Relaxed structures from a DFT study of Co substituting for Al at the coincidence interface of NiAl(110) with Si-terminated 3C-SiC(111)

They can include metastable forms and reference structures, such as a clean host or a free molecule. Learned potentials proposed many of the starting structures, and made any amorphous part.

A periodic cell (Al59C56CoNi60Si56, net moment 2.1 μB), relaxed in r2SCAN with the first 48 atoms held:
232
Lattice="0 8.0993 0 -14.3177 0 0 -0.8607 0.5559 22.5271" pbc="T T T"
Ni -14.124 4.299 0.047
Ni -2.781 4.528 0.047
Al -9.763 6.338 0.011
Al -7.002 6.496 0.005
Ni -11.021 0.296 0.065
Ni -5.818 0.423 0.099
Ni -11.247 4.211 0.06
Ni -5.642 4.622 0.052
Ni -8.423 0.362 0.175
Si -0.983 2.911 19.941
Si -4.018 3.498 19.939
Si -2.995 0.574 19.981
Si -6.059 1.154 20.046
Si -12.248 2.318 19.992
Si -7.07 4.089 19.998
Si -10.185 4.643 19.998
Si -13.252 5.197 19.985
Si -1.98 5.768 19.963
Si -5.034 6.35 19.972
Si -8.126 6.944 19.963
Si -11.228 7.547 19.997
Si -14.271 8.115 19.969
Si -9.154 1.729 20.083
C -5.705 2.917 20.533
C -12.92 6.954 20.512
C -13.958 1.771 20.632
C -2.678 2.324 20.575
C -11.867 4.051 20.627
C -14.94 4.632 20.563
C -3.672 5.217 20.558
C -6.752 5.821 20.614
C -9.829 6.373 20.64
C -1.64 7.537 20.566
C -7.776 0.564 20.729
C -10.888 1.192 20.685
C -8.787 3.513 20.653
C -4.682 8.102 20.661
Ni -14.864 0.825 22.399
Ni -3.714 1.017 22.411
Al -13.605 2.851 22.443
Al -10.721 2.905 22.385
Al -2.242 3.004 22.447
Ni -9.293 4.966 22.406
Al -13.447 6.874 22.447
Al -7.948 3.015 22.503
Al -5.167 3.062 22.468
Al -2.092 6.977 22.46
Al -5.022 7.127 22.519
Al -1.282 0.381 1.845
Al -12.696 0.335 1.912
Al -4.183 0.428 1.944
Ni -14.185 2.376 1.933
Ni -2.781 2.43 1.884
Ni -5.649 2.46 1.939
Ni -14.107 6.425 1.864
Ni -11.244 6.401 1.934
Ni -2.699 6.474 1.935
Ni -11.276 2.333 1.978
Ni -8.47 2.39 1.978
Al -12.704 4.382 1.98
Al -9.842 4.391 1.992
Al -7.047 4.448 1.999
Al -1.288 4.428 1.96
Al -4.183 4.468 1.993
Ni -8.425 6.464 2.031
Ni -5.603 6.511 2.023
Al -9.85 0.356 2.094
Al -7.037 0.41 2.112
Ni -14.172 0.409 3.895
Ni -2.712 0.371 3.912
Al -1.25 6.472 3.943
Ni -11.326 0.407 4.025
Ni -5.567 0.368 4.031
Al -12.75 2.404 3.99
Al -4.165 2.417 3.99
Al -1.321 2.407 3.955
Ni -14.163 4.422 3.97
Ni -11.306 4.413 4.001
Ni -8.454 4.438 4.017
Ni -5.59 4.467 4.009
Ni -2.721 4.455 3.987
Al -9.896 6.449 4.05
Al -12.733 6.46 3.983
Al -4.134 6.473 3.99
Ni -8.456 0.388 4.106
Al -9.866 2.415 4.053
Al -7.006 2.425 4.056
Al -7.03 6.46 4.057
Al -1.288 0.4 5.946
Al -12.789 0.405 6.004
Al -6.988 0.397 6.048
Al -4.114 0.416 6.006
Ni -14.22 2.438 6.006
Ni -11.337 2.425 6.048
Ni -2.731 2.441 6.032
Al -7.021 4.432 6.048
Al -4.155 4.414 6.018
Al -1.284 4.449 5.965
Al -12.752 4.457 6.019
Ni -14.176 6.463 6.027
Ni -5.564 6.457 6.017
Ni -2.689 6.46 5.983
Al -9.902 0.408 6.067
Ni -8.422 2.402 6.117
Ni -5.55 2.402 6.097
Al -9.889 4.448 6.06
Ni -11.344 6.496 6.083
Ni -8.473 6.488 6.082
Ni -2.687 4.514 7.941
Ni -5.528 0.328 7.989
Ni -2.692 0.316 7.965
Ni -8.401 0.416 8.044
Ni -14.247 0.482 8.013
Ni -11.364 0.462 8.031
Al -12.822 2.459 8.028
Ni -14.248 4.436 8.007
Ni -5.553 4.463 8.018
Al -4.102 6.456 8.012
Al -9.895 2.446 8.1
Al -1.451 2.427 8.101
Ni -8.443 4.442 8.101
Ni -11.365 4.465 8.084
Al -12.794 6.513 8.104
Al -9.908 6.498 8.102
Al -6.983 6.465 8.053
Al -1.252 6.488 8.073
Al -6.89 2.418 8.176
Co -4.093 2.397 8.261
Al -4.116 4.335 9.949
Al -9.89 0.432 10.049
Al -1.33 0.401 10.03
Al -12.802 0.459 10.017
Al -4.132 0.461 9.976
Ni -14.331 2.502 10.044
Ni -11.498 2.451 10.039
Al -1.347 4.448 10.025
Al -12.814 4.507 10.02
Al -6.999 4.517 10.033
Ni -5.429 6.461 10.017
Ni -8.386 6.573 10.049
Al -6.951 0.374 10.051
Ni -8.505 2.359 10.12
Al -9.911 4.501 10.056
Ni -2.666 6.392 10.082
Ni -11.339 6.644 10.146
Ni -14.162 6.574 10.314
Ni -5.671 2.409 10.521
Ni -2.731 2.329 10.873
Si -12.186 2.284 12.321
Si -2.057 5.781 12.344
Si -5.11 6.33 12.317
Si -9.13 1.716 12.386
Si -0.917 2.856 12.364
Si -13.284 5.226 12.433
Si -8.164 6.871 12.364
Si -11.197 7.43 12.407
Si -14.258 7.988 12.416
Si -3.023 0.53 12.465
Si -6.085 1.123 12.471
Si -4.086 3.433 12.492
Si -7.134 3.988 12.485
Si -10.193 4.608 12.488
C -10.842 1.111 13.019
C -13.9 1.676 12.999
C -2.665 2.293 13.036
C -0.668 4.611 13.021
C -3.74 5.188 13.031
C -7.791 0.529 13.051
C -5.762 2.855 13.126
C -8.827 3.433 13.109
C -11.911 4.025 13.053
C -6.781 5.751 13.059
C -9.833 6.334 13.118
C -12.887 6.915 13.125
C -1.661 7.488 13.066
C -4.724 8.057 13.051
Si -10.855 1.13 14.932
Si -13.919 1.705 14.917
Si -2.676 2.297 14.949
Si -0.649 4.609 14.924
Si -3.72 5.189 14.934
Si -6.776 5.763 14.949
Si -4.726 8.067 14.949
Si -7.796 0.548 14.953
Si -5.757 2.865 15.01
Si -8.822 3.442 14.991
Si -11.895 4.027 14.951
Si -9.835 6.344 14.982
Si -12.896 6.918 14.985
Si -1.658 7.493 14.953
C -1.312 1.144 15.545
C -13.599 3.451 15.548
C -2.345 4.04 15.544
C -12.555 0.569 15.574
C -4.377 1.712 15.572
C -7.456 2.286 15.614
C -10.526 2.87 15.591
C -5.41 4.618 15.581
C -8.469 5.191 15.598
C -11.534 5.764 15.599
C -14.608 6.345 15.569
C -3.36 6.924 15.565
C -6.425 7.505 15.575
C -9.492 8.093 15.594
Si -1.319 1.152 17.443
Si -13.594 3.466 17.446
Si -2.339 4.051 17.437
Si -12.565 0.576 17.465
Si -4.382 1.723 17.474
Si -7.45 2.299 17.513
Si -10.52 2.881 17.494
Si -5.403 4.626 17.468
Si -8.467 5.195 17.48
Si -11.539 5.771 17.482
Si -14.606 6.354 17.462
Si -3.355 6.935 17.458
Si -6.421 7.518 17.468
Si -9.496 8.104 17.484
C -3.016 0.578 18.08
C -6.083 1.143 18.124
C -12.23 2.315 18.101
C -0.977 2.894 18.053
C -4.03 3.474 18.051
C -7.102 4.054 18.102
C -10.166 4.625 18.109
C -13.238 5.196 18.077
C -1.988 5.788 18.062
C -5.056 6.374 18.082
C -8.126 6.95 18.092
C -11.189 7.527 18.104
C -14.271 8.114 18.069
C -9.153 1.733 18.161

A periodic cell (Al59C56CoNi60Si56, net moment 2.2 μB), relaxed in r2SCAN with the first 48 atoms held:
232
Lattice="0 8.0993 0 -14.3177 0 0 -0.8607 0.5559 22.5271" pbc="T T T"
Ni -14.124 4.299 0.047
Ni -2.781 4.528 0.047
Al -9.763 6.338 0.011
Al -7.002 6.496 0.005
Ni -11.021 0.296 0.065
Ni -5.818 0.423 0.099
Ni -11.247 4.211 0.06
Ni -5.642 4.622 0.052
Ni -8.423 0.362 0.175
Si -0.983 2.911 19.941
Si -4.018 3.498 19.939
Si -2.995 0.574 19.981
Si -6.059 1.154 20.046
Si -12.248 2.318 19.992
Si -7.07 4.089 19.998
Si -10.185 4.643 19.998
Si -13.252 5.197 19.985
Si -1.98 5.768 19.963
Si -5.034 6.35 19.972
Si -8.126 6.944 19.963
Si -11.228 7.547 19.997
Si -14.271 8.115 19.969
Si -9.154 1.729 20.083
C -5.705 2.917 20.533
C -12.92 6.954 20.512
C -13.958 1.771 20.632
C -2.678 2.324 20.575
C -11.867 4.051 20.627
C -14.94 4.632 20.563
C -3.672 5.217 20.558
C -6.752 5.821 20.614
C -9.829 6.373 20.64
C -1.64 7.537 20.566
C -7.776 0.564 20.729
C -10.888 1.192 20.685
C -8.787 3.513 20.653
C -4.682 8.102 20.661
Ni -14.864 0.825 22.399
Ni -3.714 1.017 22.411
Al -13.605 2.851 22.443
Al -10.721 2.905 22.385
Al -2.242 3.004 22.447
Ni -9.293 4.966 22.406
Al -13.447 6.874 22.447
Al -7.948 3.015 22.503
Al -5.167 3.062 22.468
Al -2.092 6.977 22.46
Al -5.022 7.127 22.519
Al -1.28 0.368 1.844
Al -12.693 0.32 1.911
Al -4.176 0.413 1.948
Ni -14.182 2.359 1.927
Ni -5.641 2.439 1.949
Ni -2.78 2.419 1.887
Ni -14.106 6.411 1.864
Ni -11.239 6.385 1.931
Ni -2.697 6.46 1.937
Ni -11.269 2.32 1.977
Ni -8.462 2.373 1.982
Al -12.703 4.365 1.981
Al -9.833 4.375 1.99
Al -7.041 4.431 1.998
Al -1.284 4.411 1.96
Al -4.178 4.451 1.995
Ni -8.417 6.446 2.031
Ni -5.597 6.495 2.024
Al -9.841 0.337 2.094
Al -7.033 0.389 2.112
Ni -2.7 0.332 3.913
Ni -14.171 0.366 3.898
Al -1.247 6.436 3.943
Ni -5.562 0.34 4.027
Ni -11.314 0.368 4.012
Al -12.745 2.368 3.98
Al -4.139 2.38 4.015
Al -1.311 2.37 3.952
Ni -14.164 4.394 3.979
Ni -11.291 4.376 3.992
Ni -8.437 4.397 4.021
Ni -5.584 4.42 4.003
Ni -2.707 4.423 3.988
Al -12.719 6.423 3.972
Al -9.878 6.412 4.047
Al -4.134 6.435 3.993
Ni -8.437 0.352 4.114
Al -9.863 2.377 4.052
Al -6.994 2.388 4.064
Al -7.014 6.422 4.064
Al -12.767 0.343 5.981
Al -4.102 0.342 5.989
Al -1.278 0.361 5.962
Ni -14.188 2.381 5.985
Al -12.734 4.407 6
Al -4.142 4.37 6.006
Al -1.273 4.368 5.992
Ni -14.167 6.407 6.004
Ni -5.558 6.407 6.04
Ni -2.68 6.395 5.981
Al -6.967 0.347 6.07
Al -9.898 0.351 6.059
Ni -8.428 2.346 6.101
Ni -5.522 2.344 6.125
Ni -11.348 2.371 6.052
Ni -2.672 2.373 6.082
Al -9.876 4.395 6.056
Al -6.999 4.373 6.067
Ni -11.32 6.432 6.068
Ni -8.447 6.435 6.093
Ni -8.42 0.345 8.037
Ni -5.477 0.3 8.047
Ni -14.201 0.352 7.959
Ni -11.364 0.405 8.022
Al -12.877 2.386 8.043
Ni -14.191 4.409 7.973
Ni -2.686 4.443 7.957
Al -4.1 6.37 8.02
Ni -2.688 8.29 7.958
Al -6.959 2.348 8.145
Al -9.908 2.382 8.084
Ni -5.52 4.343 8.088
Ni -11.368 4.389 8.068
Ni -8.449 4.38 8.109
Al -12.768 6.446 8.091
Al -9.908 6.43 8.103
Al -6.973 6.396 8.072
Al -1.219 6.406 8.053
Al -3.979 2.321 8.179
Co -1.346 2.342 8.208
Al -4.057 0.265 10.045
Al -12.79 0.375 10.002
Al -9.894 0.363 10.044
Al -1.303 0.396 9.965
Ni -11.498 2.397 10.027
Al -1.323 4.315 9.969
Al -4.086 4.363 10.03
Al -12.796 4.46 10.019
Ni -5.446 6.384 10.025
Al -6.961 0.31 10.054
Ni -8.54 2.29 10.099
Al -9.913 4.428 10.055
Al -7.001 4.404 10.061
Ni -2.586 6.32 10.055
Ni -8.391 6.51 10.059
Ni -5.494 2.239 10.225
Ni -14.22 2.439 10.189
Ni -11.335 6.575 10.167
Ni -14.163 6.495 10.299
Ni -2.751 2.294 10.868
Si -12.215 2.299 12.316
Si -2.06 5.79 12.328
Si -5.133 6.34 12.333
Si -6.088 1.165 12.423
Si -9.142 1.738 12.374
Si -0.938 2.869 12.392
Si -13.302 5.238 12.426
Si -8.17 6.89 12.375
Si -11.209 7.441 12.41
Si -14.272 8.006 12.412
Si -3.028 0.538 12.483
Si -4.104 3.438 12.488
Si -7.156 4.031 12.493
Si -10.21 4.626 12.488
C -7.796 0.555 13.036
C -10.858 1.128 13.006
C -13.917 1.687 13.011
C -2.68 2.304 13.041
C -11.929 4.039 13.047
C -0.682 4.624 13.025
C -3.746 5.2 13.027
C -4.741 8.076 13.043
C -5.782 2.88 13.118
C -8.847 3.454 13.112
C -6.796 5.78 13.086
C -9.845 6.351 13.12
C -12.902 6.929 13.118
C -1.668 7.496 13.063
Si -7.801 0.565 14.944
Si -10.865 1.143 14.926
Si -13.93 1.715 14.926
Si -11.907 4.037 14.948
Si -0.66 4.619 14.927
Si -3.728 5.199 14.931
Si -4.74 8.081 14.944
Si -2.689 2.305 14.955
Si -5.772 2.879 14.998
Si -8.835 3.456 14.99
Si -6.787 5.781 14.961
Si -9.843 6.356 14.983
Si -12.907 6.928 14.982
Si -1.666 7.501 14.952
C -1.322 1.152 15.548
C -2.354 4.049 15.545
C -12.563 0.578 15.573
C -4.39 1.724 15.572
C -7.468 2.3 15.612
C -10.538 2.88 15.59
C -13.608 3.461 15.55
C -5.418 4.63 15.581
C -8.48 5.203 15.602
C -11.544 5.774 15.596
C -14.616 6.354 15.57
C -3.369 6.936 15.56
C -6.435 7.522 15.58
C -9.499 8.107 15.587
Si -1.325 1.157 17.445
Si -13.599 3.472 17.448
Si -2.345 4.057 17.438
Si -12.57 0.581 17.465
Si -4.389 1.729 17.472
Si -7.456 2.307 17.511
Si -10.527 2.886 17.493
Si -5.408 4.632 17.466
Si -8.473 5.201 17.481
Si -11.545 5.777 17.481
Si -14.611 6.36 17.462
Si -3.361 6.942 17.455
Si -6.426 7.527 17.47
Si -9.5 8.112 17.481
C -3.021 0.584 18.08
C -6.089 1.151 18.126
C -12.235 2.32 18.102
C -0.982 2.899 18.054
C -4.035 3.479 18.052
C -7.106 4.06 18.102
C -10.171 4.63 18.109
C -13.242 5.201 18.078
C -1.993 5.794 18.062
C -5.061 6.38 18.082
C -8.131 6.956 18.092
C -11.192 7.532 18.102
C -14.275 8.119 18.07
C -9.158 1.739 18.16

A periodic cell (Al59C56CoNi60Si56, net moment 2.2 μB), relaxed in r2SCAN with the first 48 atoms held:
232
Lattice="0 8.0993 0 -14.3177 0 0 -0.8607 0.5559 22.5271" pbc="T T T"
Ni -14.124 4.299 0.047
Ni -2.781 4.528 0.047
Al -9.763 6.338 0.011
Al -7.002 6.496 0.005
Ni -11.021 0.296 0.065
Ni -5.818 0.423 0.099
Ni -11.247 4.211 0.06
Ni -5.642 4.622 0.052
Ni -8.423 0.362 0.175
Si -0.983 2.911 19.941
Si -4.018 3.498 19.939
Si -2.995 0.574 19.981
Si -6.059 1.154 20.046
Si -12.248 2.318 19.992
Si -7.07 4.089 19.998
Si -10.185 4.643 19.998
Si -13.252 5.197 19.985
Si -1.98 5.768 19.963
Si -5.034 6.35 19.972
Si -8.126 6.944 19.963
Si -11.228 7.547 19.997
Si -14.271 8.115 19.969
Si -9.154 1.729 20.083
C -5.705 2.917 20.533
C -12.92 6.954 20.512
C -13.958 1.771 20.632
C -2.678 2.324 20.575
C -11.867 4.051 20.627
C -14.94 4.632 20.563
C -3.672 5.217 20.558
C -6.752 5.821 20.614
C -9.829 6.373 20.64
C -1.64 7.537 20.566
C -7.776 0.564 20.729
C -10.888 1.192 20.685
C -8.787 3.513 20.653
C -4.682 8.102 20.661
Ni -14.864 0.825 22.399
Ni -3.714 1.017 22.411
Al -13.605 2.851 22.443
Al -10.721 2.905 22.385
Al -2.242 3.004 22.447
Ni -9.293 4.966 22.406
Al -13.447 6.874 22.447
Al -7.948 3.015 22.503
Al -5.167 3.062 22.468
Al -2.092 6.977 22.46
Al -5.022 7.127 22.519
Al -1.278 0.368 1.846
Al -12.692 0.322 1.912
Al -4.18 0.413 1.946
Ni -14.182 2.362 1.925
Ni -5.647 2.441 1.942
Ni -2.781 2.418 1.886
Ni -14.106 6.413 1.863
Ni -11.239 6.386 1.931
Ni -2.698 6.461 1.938
Ni -11.269 2.32 1.97
Ni -8.466 2.374 1.976
Al -12.702 4.365 1.976
Al -9.836 4.377 1.989
Al -7.045 4.433 1.996
Al -1.285 4.413 1.957
Al -4.183 4.454 1.991
Ni -8.421 6.448 2.036
Ni -5.6 6.497 2.029
Al -9.847 0.336 2.098
Al -7.037 0.39 2.113
Ni -2.706 0.337 3.907
Ni -14.164 0.375 3.9
Al -1.314 2.37 3.949
Al -1.245 6.438 3.944
Ni -5.567 0.337 4.03
Ni -11.324 0.368 4.029
Al -12.74 2.366 3.978
Al -9.862 2.378 4.042
Al -4.157 2.384 3.999
Ni -14.159 4.388 3.961
Ni -11.296 4.379 3.988
Ni -8.44 4.405 4.014
Ni -5.59 4.429 4.001
Ni -2.72 4.422 3.977
Al -12.725 6.425 3.971
Al -4.131 6.44 4.001
Ni -8.444 0.347 4.114
Al -7.006 2.391 4.054
Al -9.891 6.416 4.057
Al -7.022 6.426 4.071
Al -1.267 0.347 5.944
Al -1.283 4.389 5.949
Al -12.777 0.324 6.025
Al -4.106 0.348 5.993
Ni -14.193 2.38 5.98
Ni -11.328 2.371 6.029
Al -12.74 4.408 6.002
Al -9.874 4.399 6.045
Al -4.152 4.386 6.003
Ni -14.169 6.391 5.999
Ni -5.557 6.419 6.047
Ni -2.669 6.407 6.006
Al -9.907 0.351 6.064
Al -6.979 0.35 6.072
Ni -8.43 2.348 6.098
Ni -5.551 2.354 6.1
Ni -2.718 2.383 6.056
Al -7.01 4.387 6.064
Ni -11.346 6.422 6.079
Ni -8.464 6.441 6.104
Ni -5.491 0.308 8.043
Ni -2.655 0.258 7.966
Ni -14.207 0.437 8.019
Ni -11.36 0.418 8.046
Ni -8.438 0.36 8.043
Al -12.798 2.412 8.012
Ni -14.229 4.359 7.951
Ni -11.344 4.391 8.034
Ni -2.678 4.44 7.955
Al -4.081 6.4 8.024
Al -4.09 2.348 8.145
Al -9.906 2.399 8.088
Al -6.975 2.371 8.143
Al -1.335 2.376 8.069
Ni -8.461 4.412 8.11
Ni -5.533 4.385 8.078
Al -6.986 6.419 8.074
Al -1.145 6.435 8.084
Co -12.791 6.451 8.113
Al -9.964 6.451 8.116
Al -12.81 4.556 9.945
Al -4.064 0.302 10.037
Al -12.794 0.437 10.005
Al -1.305 0.39 10.033
Ni -11.507 2.453 10.037
Al -4.084 4.375 10.02
Al -1.307 4.401 10.013
Ni -5.437 6.405 10.02
Al -6.965 0.329 10.054
Al -9.892 0.405 10.064
Ni -8.531 2.325 10.11
Ni -14.274 2.484 10.064
Al -7.005 4.44 10.058
Al -9.929 4.469 10.054
Ni -2.596 6.352 10.051
Ni -8.405 6.534 10.055
Ni -5.51 2.267 10.246
Ni -11.36 6.658 10.179
Ni -14.141 6.581 10.363
Ni -2.742 2.309 10.852
Si -12.2 2.298 12.317
Si -2.057 5.794 12.338
Si -5.127 6.343 12.331
Si -6.084 1.164 12.428
Si -9.136 1.738 12.386
Si -0.932 2.864 12.373
Si -13.291 5.244 12.419
Si -8.167 6.89 12.375
Si -11.201 7.444 12.417
Si -14.266 7.995 12.424
Si -3.023 0.545 12.486
Si -4.097 3.439 12.486
Si -7.151 4.027 12.493
Si -10.204 4.625 12.49
C -7.79 0.554 13.04
C -10.849 1.129 13.017
C -13.91 1.686 13
C -2.674 2.308 13.047
C -11.924 4.04 13.045
C -0.674 4.622 13.017
C -3.743 5.201 13.027
C -4.736 8.078 13.044
C -5.777 2.88 13.118
C -8.841 3.455 13.115
C -6.791 5.779 13.082
C -9.839 6.35 13.123
C -12.891 6.927 13.132
C -1.668 7.498 13.074
Si -7.797 0.564 14.947
Si -10.86 1.143 14.931
Si -13.926 1.714 14.919
Si -11.903 4.037 14.947
Si -0.654 4.618 14.923
Si -3.725 5.2 14.932
Si -4.735 8.081 14.946
Si -2.684 2.307 14.956
Si -5.767 2.879 15
Si -8.831 3.456 14.993
Si -6.782 5.78 14.96
Si -9.839 6.356 14.986
Si -12.901 6.927 14.99
Si -1.664 7.501 14.958
C -1.318 1.153 15.549
C -13.604 3.46 15.548
C -2.35 4.051 15.545
C -12.56 0.579 15.575
C -4.386 1.724 15.573
C -7.463 2.299 15.613
C -10.534 2.881 15.592
C -5.414 4.63 15.581
C -8.475 5.203 15.604
C -11.539 5.773 15.6
C -14.613 6.353 15.571
C -3.368 6.935 15.564
C -6.431 7.521 15.58
C -9.495 8.106 15.59
Si -1.322 1.157 17.445
Si -13.597 3.472 17.446
Si -2.342 4.057 17.438
Si -12.568 0.582 17.466
Si -4.387 1.73 17.473
Si -7.454 2.306 17.512
Si -10.524 2.887 17.494
Si -5.406 4.632 17.467
Si -8.47 5.201 17.482
Si -11.542 5.776 17.483
Si -14.609 6.359 17.463
Si -3.36 6.942 17.457
Si -6.424 7.527 17.47
Si -9.498 8.112 17.483
C -3.019 0.584 18.081
C -6.087 1.15 18.127
C -12.233 2.32 18.102
C -0.98 2.9 18.054
C -4.032 3.48 18.052
C -7.104 4.06 18.103
C -10.169 4.629 18.11
C -13.24 5.2 18.078
C -1.991 5.794 18.063
C -5.06 6.38 18.083
C -8.129 6.956 18.093
C -11.191 7.532 18.103
C -14.273 8.118 18.07
C -9.156 1.739 18.161

A slab (Al59C56CoNi60Si56, net moment 4.5 μB), relaxed in r2SCAN with the first 48 atoms held:
232
Lattice="0 8.0993 0 -14.3177 0 0 0 0 33.24" pbc="T T F"
Si -14.271 0.016 14.029
Si -2.995 0.574 14.04
Si -0.983 2.911 14
Si -4.018 3.498 13.998
Si -13.252 5.197 14.044
Si -1.98 5.768 14.022
Si -5.034 6.35 14.031
Si -8.126 6.944 14.022
Si -6.059 1.154 14.105
Si -9.154 1.729 14.142
Si -12.248 2.318 14.051
Si -7.07 4.089 14.058
Si -10.185 4.643 14.057
Si -11.228 7.547 14.056
C -2.678 2.324 14.635
C -5.705 2.917 14.592
C -0.622 4.632 14.622
C -3.672 5.217 14.618
C -12.92 6.954 14.571
C -1.64 7.537 14.625
C -4.682 0.003 14.721
C -10.888 1.192 14.744
C -13.958 1.771 14.692
C -8.787 3.513 14.713
C -11.867 4.051 14.686
C -6.752 5.821 14.674
C -9.829 6.373 14.699
C -7.776 0.564 14.789
Al -10.721 2.905 16.445
Ni -0.546 0.825 16.458
Ni -3.714 1.017 16.47
Al -13.605 2.851 16.503
Al -2.242 3.004 16.506
Al -5.167 3.062 16.527
Ni -9.293 4.966 16.465
Al -13.447 6.874 16.506
Al -2.092 6.977 16.52
Al -7.948 3.015 16.563
Ni -12.108 4.766 16.646
Ni -0.666 4.854 16.634
Ni -3.642 5.084 16.633
Ni -6.503 5.178 16.638
Al -10.624 6.894 16.598
Al -7.863 7.052 16.592
Al -5.022 7.127 16.579
Ni -11.882 0.852 16.651
Ni -6.678 0.978 16.685
Ni -9.283 0.918 16.761
Si -3.041 0.544 6.502
Si -6.114 1.131 6.514
Si -9.178 1.706 6.526
Si -12.236 2.282 6.518
Si -0.994 2.859 6.504
Si -4.072 3.437 6.508
Si -7.138 4.016 6.523
Si -10.189 4.599 6.529
Si -13.256 5.173 6.512
Si -2.015 5.748 6.5
Si -5.09 6.333 6.505
Si -8.151 6.918 6.52
Si -11.214 7.49 6.519
Si -14.284 8.065 6.506
C -7.808 0.56 7.125
C -10.873 1.133 7.127
C -13.941 1.711 7.104
C -2.697 2.289 7.098
C -5.767 2.871 7.12
C -8.83 3.446 7.136
C -11.888 4.026 7.121
C -0.642 4.604 7.098
C -3.718 5.184 7.096
C -6.787 5.763 7.112
C -9.846 6.345 7.125
C -12.914 6.919 7.111
C -1.669 7.493 7.096
C -4.743 8.077 7.102
Si -7.803 0.567 9.028
Si -10.869 1.142 9.028
Si -13.94 1.717 9.007
Si -2.695 2.296 9.002
Si -5.763 2.876 9.024
Si -8.824 3.453 9.038
Si -11.887 4.032 9.025
Si -0.64 4.612 9.001
Si -3.713 5.192 9
Si -6.781 5.771 9.016
Si -9.844 6.352 9.027
Si -12.912 6.925 9.014
Si -1.666 7.501 9.001
Si -4.737 8.083 9.007
C -12.57 0.569 9.634
C -1.327 1.146 9.612
C -4.396 1.723 9.628
C -13.591 3.458 9.622
C -2.342 4.042 9.604
C -5.413 4.624 9.626
C -8.478 5.201 9.643
C -11.542 5.779 9.639
C -0.294 6.355 9.62
C -3.368 6.934 9.616
C -6.435 7.513 9.633
C -7.459 2.304 9.662
C -10.523 2.88 9.66
C -9.5 8.096 9.651
Si -9.499 0.006 11.547
Si -12.573 0.575 11.53
Si -1.327 1.154 11.507
Si -4.392 1.73 11.529
Si -13.593 3.47 11.516
Si -2.339 4.053 11.497
Si -5.405 4.628 11.521
Si -8.472 5.2 11.537
Si -11.544 5.78 11.537
Si -0.29 6.361 11.52
Si -3.358 6.942 11.515
Si -6.424 7.523 11.53
Si -7.451 2.308 11.568
Si -10.519 2.886 11.561
C -14.276 0.018 12.13
C -3.024 0.584 12.138
C -0.978 2.897 12.112
C -4.032 3.479 12.106
C -13.238 5.202 12.133
C -1.99 5.793 12.117
C -5.059 6.376 12.136
C -8.129 6.953 12.148
C -6.089 1.149 12.181
C -9.153 1.736 12.216
C -12.23 2.316 12.159
C -7.105 4.06 12.155
C -10.169 4.632 12.163
C -11.192 7.531 12.16
Al -2.141 0.928 18.432
Al -13.554 0.882 18.499
Al -5.042 0.973 18.536
Ni -9.333 2.94 18.549
Ni -0.725 2.916 18.514
Ni -6.505 3.006 18.518
Ni -3.638 2.977 18.473
Al -2.143 4.974 18.547
Ni -12.105 6.945 18.514
Ni -3.558 7.024 18.528
Ni -0.651 6.974 18.451
Ni -12.135 2.878 18.556
Al -13.569 4.924 18.567
Al -10.701 4.938 18.575
Al -7.903 4.996 18.582
Al -5.037 5.017 18.581
Ni -9.277 7.006 18.614
Ni -6.454 7.057 18.615
Al -10.704 0.899 18.679
Al -7.895 0.951 18.698
Ni -3.559 0.916 20.498
Ni -0.716 0.933 20.485
Al -2.154 2.939 20.545
Al -2.124 7.004 20.549
Ni -12.184 0.933 20.605
Ni -6.425 0.909 20.626
Al -13.606 2.937 20.57
Al -10.732 2.948 20.62
Al -5.015 2.949 20.572
Al -7.874 2.958 20.61
Ni -12.17 4.963 20.577
Ni -9.305 4.977 20.593
Ni -6.439 4.982 20.589
Ni -3.564 4.97 20.577
Ni -0.713 4.969 20.572
Al -13.593 6.995 20.56
Al -10.742 6.987 20.622
Al -7.868 6.995 20.647
Al -4.987 7.005 20.596
Ni -9.303 0.919 20.699
Al -13.625 0.92 22.589
Al -10.759 0.917 22.642
Al -4.975 0.917 22.596
Al -2.139 0.92 22.558
Ni -12.187 2.947 22.637
Ni -9.31 2.936 22.647
Ni -6.412 2.936 22.626
Ni -3.561 2.951 22.606
Ni -0.719 2.951 22.619
Al -13.602 4.974 22.6
Al -10.742 4.977 22.614
Al -7.867 4.953 22.627
Al -4.998 4.971 22.603
Al -2.139 4.97 22.596
Ni -12.189 7.006 22.636
Ni -3.559 6.987 22.629
Ni -0.718 6.989 22.608
Al -7.85 0.936 22.659
Ni -9.301 7.006 22.658
Ni -6.423 6.991 22.651
Ni -12.189 0.919 24.63
Ni -9.301 0.929 24.643
Ni -6.418 0.929 24.637
Ni -3.559 0.918 24.606
Ni -0.724 0.92 24.602
Al -13.61 2.943 24.646
Al -10.743 2.946 24.64
Co -7.858 2.945 24.628
Al -4.994 2.947 24.624
Al -2.145 2.945 24.635
Ni -12.177 4.965 24.621
Ni -9.299 4.956 24.622
Ni -6.43 4.965 24.624
Ni -3.568 4.975 24.62
Ni -0.716 4.964 24.62
Al -13.609 6.992 24.641
Al -2.137 6.994 24.638
Al -10.733 6.991 24.655
Al -7.865 6.993 24.655
Al -5.003 6.996 24.652
Ni -9.302 2.941 26.517
Ni -6.418 2.945 26.519
Ni -3.576 2.947 26.55
Ni -12.173 2.94 26.557
Ni -0.722 2.945 26.556
Ni -12.176 6.993 26.558
Ni -9.299 6.996 26.563
Ni -6.435 6.997 26.566
Ni -3.563 6.993 26.558
Ni -0.714 6.991 26.558
Al -13.612 0.921 26.743
Al -10.74 0.92 26.747
Al -7.862 0.92 26.724
Al -4.993 0.919 26.746
Al -2.141 0.922 26.739
Al -13.601 4.966 26.74
Al -10.734 4.967 26.741
Al -7.868 4.969 26.719
Al -5.004 4.97 26.744
Al -2.142 4.966 26.739
